[r²SCAN] Rh (space group Fm3̄m, No. 225), (111) cleavage with B occupying interstitial sites on the fracture plane, 4.0 B atoms/nm² (1 per 4 primitive in-plane cells), charge-neutral supercell, cleavage plane between atomic layers 2.19 Å apart, B in the crystal prior to cleavage (remark: r2SCAN probably overstates the clean faces' magnetism; estimated from the stress that remains): expansion perpendicular to the sheet = 0.21 Å